Compound	Case	Method	Remark	Nuclear quadrupole coupling constant C_Q of ¹⁷O [MHz]	EFG asymmetry parameter η
amorphous InGaZnO4 of low density (5.53 g/cm³)	O atom (bonded to 1 Ga and 2 Zn; 3.75 Å from the defect) at interstitial H (charge +1; as a hydroxyl; nearest metals Zn at 2.4 Å, Ga at 2.6 Å, Ga at 2.6 Å, In at 3.1 Å and Zn at 3.2 Å)	DFT (r2SCAN)	such values missed their lab check; a learned potential made the glass	-3.79	0.59